Calculated properties

pristine InAs (110) facet, surface As atom (bonded to H and 3 In; 0.4 Å below the adsorbate-free surface's top heavy atom) beside the adsorbed product of the step H2O → OH* + H* (H2O dissociates at a bond to H), coverage 0.64 per nm²; r²SCAN ΔSCF on r²SCAN+rVV10 geometries (remark: its lab check passed, but had no case like this; the product may have lower forms); As 3d5/2 chemical shift referenced to the substrate's own As 3d5/2 line: 0.61 eV; initial-state part of BE(As 3d5/2) − BE(substrate As 3d5/2): 0.18 eV; final-state term of ΔEB(As 3d5/2) relative to the substrate peak: 0.43 eV
pristine GaAs (110) facet, surface As atom (bonded to 3 Ga, and to Cl of the adsorbate; 0.4 Å below the adsorbate-free surface's top heavy atom) beside reacted Cl2 (split into Cl (on As) and Cl (on Ga)), coverage 0.74 per nm²; HSE06 ΔSCF on r²SCAN+rVV10 geometries (remark: its lab check passed, but had no case like this; other products may be lower); As 3d5/2 chemical shift referenced to the substrate's own As 3d5/2 line: 1.23 eV